Simulation summary

GdBiO4 [C2/c] / DFT-r2SCAN / linear strain along a (%) per 1% increase in volume 0.23 / axial strain εb (%) at a volume strain of 1% 0.44 / percentage change in lattice constant c for a volume change of 1% 0.23
orthorhombic bismuth metasilicate [Cmc21] / DFT-r2SCAN / linear strain along a (%) per 1% increase in volume 0.37 / axial strain εb (%) at a volume strain of 1% 0.28 / percentage change in lattice constant c for a volume change of 1% 0.35
MnPt5 [Cmmm] / DFT-r2SCAN / linear strain along a (%) per 1% increase in volume 0.30 / axial strain εb (%) at a volume strain of 1% 0.39 / percentage change in lattice constant c for a volume change of 1% 0.31
Pr2Tl [Pmmn] / DFT-r2SCAN / linear strain along a (%) per 1% increase in volume 0.34 / axial strain εb (%) at a volume strain of 1% 0.41 / percentage change in lattice constant c for a volume change of 1% 0.25
alpha-boric oxide / DFT-r2SCAN / linear strain along a (%) per 1% increase in volume 0.16 / percentage change in lattice constant c for a volume change of 1% 0.68
LiNbO3-type zinc metatitanate [R3c] / DFT-r2SCAN / linear strain along a (%) per 1% increase in volume 0.26 / percentage change in lattice constant c for a volume change of 1% 0.47
α-cadmium chromate / DFT-r2SCAN / linear strain along a (%) per 1% increase in volume 0.01 / axial strain εb (%) at a volume strain of 1% 0.59 / percentage change in lattice constant c for a volume change of 1% 0.40
CuInO(PO4) [Pnma] / DFT-r2SCAN / linear strain along a (%) per 1% increase in volume 0.50 / axial strain εb (%) at a volume strain of 1% 0.24 / percentage change in lattice constant c for a volume change of 1% 0.25
ordered Hg0.75Cd0.25S [I-42m] / r2SCAN+rVV10 / linear strain along a (%) per 1% increase in volume 0.34 / percentage change in lattice constant c for a volume change of 1% 0.33
SrTeO3·H2O [P21/c] / r2SCAN+rVV10 / linear strain along a (%) per 1% increase in volume 0.56 / axial strain εb (%) at a volume strain of 1% 0.27 / percentage change in lattice constant c for a volume change of 1% 0.19
TbMgNi [Cmcm] / DFT-r2SCAN / linear strain along a (%) per 1% increase in volume 0.40 / axial strain εb (%) at a volume strain of 1% 0.45 / percentage change in lattice constant c for a volume change of 1% 0.15
Y2In [P63/mmc] / DFT-r2SCAN / linear strain along a (%) per 1% increase in volume 0.30 / percentage change in lattice constant c for a volume change of 1% 0.39
Gd2W2O7 [I41/a] / r2SCAN+U / linear strain along a (%) per 1% increase in volume 0.33 / percentage change in lattice constant c for a volume change of 1% 0.34
CuGa3P2Se2 [P-4m2] / DFT-r2SCAN / linear strain along a (%) per 1% increase in volume 0.33 / percentage change in lattice constant c for a volume change of 1% 0.33
BaNi2Al9 [P6/mmm] / DFT-r2SCAN / linear strain along a (%) per 1% increase in volume 0.33 / percentage change in lattice constant c for a volume change of 1% 0.34
Nb2CS2 [R-3m] / r2SCAN+rVV10 / linear strain along a (%) per 1% increase in volume 0.09 / percentage change in lattice constant c for a volume change of 1% 0.82